Crystal	Space group	System	Theory	Remark	Result
WBr2(ads) → WBr(ads) + Br(ads) on Si-terminated tetragonal WSi2(112)	-	-	rev-vdW-DF2	this method puts whole depositions too far uphill	reaction energy with each species adsorbed separately -0.28 eV
wurtzite AlN	-	P_N, charge state q = 0	HSE06 (partly with r2SCAN force constants) + T-matrix	not checked against measurements	resonant frequency of phonon–defect scattering 5.4 THz
zinc–niobium neutral-atom pair in isolation	-	lowest state found, V(r)/(Z_1Z_2e²/4πε_0r)	scalar-relativistic r2SCAN	not checked against measurements	screening function Φ(R = 0.3 Å) 0.134; screening function Φ(R = 0.35 Å) 0.105; screening function Φ(R = 0.4 Å) 0.0833; screening function Φ(R = 0.45 Å) 0.0668; screening function Φ(R = 0.5 Å) 0.0545; screening function Φ(R = 0.6 Å) 0.0356
NiSi	Pnma	free-standing 1.07 nm diameter [001] nanowire, 42 atoms per repeat, as Ni21Si21	PBEsol on rescaled r2SCAN geometries	partly reconstructed from the ideal cut	DOS at E_F 0.484 states/(eV atom)